According to r2SCAN's bands with HSE06's correction to the gap (without spin-orbit coupling), CaMg$_{15}$Si$_8$ (F$\bar{4}$3m) (temperature: 300, doping: 20) has a theoretical band gap of the bands used, negative for an overlap of 0.69 eV.